DFT results

Within HSE06, wurtzite Al0.75Sc0.25N with Ca on 2.08% of the cation sites and Hf on 2.08% of the cation sites (stress-free, one quasi-random Al34Sc12HfCaN48 cell) (remark: not checked against measurements) is found to have an a-axis length of 3.245 Å and a c-axis lattice constant of 5.018 Å.
Within PBE0-D3(BJ), gaseous BMe2(NCO) is found to have a μ of 2.18 D, a HOMO energy level of -8.11 eV, a computed HOMO–LUMO gap of 7.13 eV, a zero-point energy (ZPE) of 238.5 kJ mol⁻¹, a molar entropy under standard conditions of pressure, 298 K of 358 J/(mol K) and a strongest IR band position (harmonic) of 2407 1/cm.
Within DD-r2SCAN, a hafnium-site vacancy in zircon-type HfSiO$_4$ (net spin 1 μB at charge -3 and 0 μB at charge -4) (remark: one charge is never the lowest (negative U); such values missed their lab check) is found to have an E$_{em}$ for electron capture at q = -3 (vertical, if radiative) of 4.14 eV, a vertical photoionization energy for electron emission from charge state -4 of 7.12 eV, a vertical PL energy, valence band hole captured by the defect at q = -4 of 1.46 eV and a vertical absorption energy for exciting a valence band electron to the defect at charge -3 of 4.45 eV.
The reaction Ru(EtCp)2 → C14H17Ru* + H* (by C-H scission; Ru(EtCp)2 = bis(ethylcyclopentadienyl)ruthenium) on bare WC(0001), ending in W (0.88 nm² cell) was studied in optB88-vdW//r2SCAN+rVV10 (remark: not checked against measurements), where its reaction energy to the adsorbed products, relative to the separated reactants equals -3.42 eV.
A substitutional iridium impurity at the aluminum site in B3 AlAs was studied in HSE06, where its E$_{ZPL}$ (electron capture, initial charge +1) equals 1.40 eV, its lattice relaxation energy for electron capture by the +1 charge state equals 0.26 eV, its avg. phonon energy (e⁻ capture at q = +1) equals 27 meV, its lower bound on the Huang–Rhys factor S for electron capture in charge state +1 equals 9.5, its classical electron capture barrier for charge state +1 equals 1.25 eV and its emission peak energy for radiative electron capture in charge state +1 equals 1.14 eV.
diffusion of C in bulk bcc Mo was studied in RPBE (remark: the same calculation in r2SCAN missed its lab check), where its migration barrier of the interstitial C equals 1.24 eV.
The etch step (*Si)2(*SiCl)SiCl → the surface without it + SiCl2(g) (SiCl2 leaving, with its neighbour's Cl; biaxially strained by -2%) on Si(100)-(2×1):Cl with one Cl per dimer atom (1.14 nm² cell) was studied in r2SCAN+rVV10 (remark: this method missed its lab check on barriers; for the first to leave a perfect terrace), where its activation energy E$_a$ equals 4.73 eV and its overall E$_a$ (max. rise from any state to a later one, incl. desorption) equals 5.19 eV.
Within PBE0-D3(BJ)/SMD//B3LYP-D4, the aqueous cleavage of the Si-N bond of Si(NH2)3-NHSi(OH)3 (a cluster model of silicon nitride) by F⁻ (3 further explicit waters, etchant at 1 mol/L, associative path) (remark: this method missed its lab check) is found to have a ΔG$_{RC}$ relative to isolated reactants (T = 25 °C) of 15.1 kJ mol⁻¹, a relative Gibbs energy of TS1 (Si-F formation, 25 °C, separated reactants taken as zero) of 52.2 kJ mol⁻¹, a ΔG(INT1, adduct) at 25 °C relative to separated reactants of 38.5 kJ mol⁻¹, a Gibbs energy ΔG of the 2nd intermediate (addition complex) relative to the infinitely separated reactants at 25 °C of 6.1 kJ mol⁻¹, a TS3 free energy referenced to the free reactants (H transfer, 25 °C) of 40.6 kJ mol⁻¹ and a free energy of adduct intermediate IM3 with respect to the isolated reactants at 25 °C of 31.8 kJ mol⁻¹.
the gas-phase reaction Rh(acac)(C2H4)2 + H2 → RhH(C2H4)2 + Hacac (acac: acetylacetonato) was studied in transition-state theory on r2SCAN-D4//PBE0-D3(BJ) (remark: not checked against measurements; the saddle lies below the separated products; oxidative addition wasn't searched), where its log10(k$_{obs}$/s⁻¹) under pseudo-first-order conditions, 100 Pa co-reactant, 200 °C equals -7.6, its log10(k$_{obs}$/s⁻¹) under pseudo-first-order conditions, 100 Pa co-reactant, 300 °C equals -5.5 and its log10(k$_{obs}$/s⁻¹) under pseudo-first-order conditions, 100 Pa co-reactant, 400 °C equals -4.0.
Al(C$_2$H$_5$)$_2$Cl adsorbed on the Al/Co-terminated CoAl(110) surface was studied in rev-vdW-DF2, where its change in zero-point energy upon adsorption equals -0.04 eV, its net atoms-in-molecules (AIM) charge of the adsorbate equals -0.02 e, its work-function difference between the surface with and without the adsorbate, one adsorbate per 0.91 nm² equals -0.18 eV and its highest-frequency harmonic mode of the adsorbate equals 2980 1/cm.
Within rev-vdW-DF2, MeSH adsorbed on Ru(0001), with a full layer of H in fcc hollows (coverage 0.99 per nm², intact) (remark: not checked against measurements) is found to have an energy of adsorption, negative when adsorption is favorable of -0.35 eV.
Within PBEsol + transition-state theory with r2SCAN vibrations, Zr–vacancy pair on the Si sublattice in zirconium silicide (ZrSi$_2$) [Cmcm] (remark: the same calculation in r2SCAN missed its lab check on diffusion in compounds; a lower path may exist) is found to have a lg D of the migrating defect in the [100] direction (a axis), D in cm² s⁻¹, 300 °C of -21.7.